ωB97M-V//r²SCAN+rVV10 predicts that HfCl4 adsorbed on a full inhibitor layer of phenylphosphonic acid (bound by PhPO3H2 + OH* → PC6H6O3* + H2O; 3.4 per nm²) on amorphous SiO2 surface with an OH density of 4.1 nm⁻² (cell footprint 1.45 nm²) (remark: not checked against measurements; includes a rearrangement of the surface; one patch of a glass that a learned potential made; the slab has a lower form) has a non-dissociative adsorption energy (negative if bound) of -1.82 eV.